r2SCAN gives C11b CuHf2 a calculated band gap of 0.00 eV. r2SCAN gives ErIn2Ni (space group Cmcm, orthorhombic) a density of 9.38 g/cm³, an energy above competing phases of -17 meV/atom and a states at Fermi level of 0.39 per eV per atom.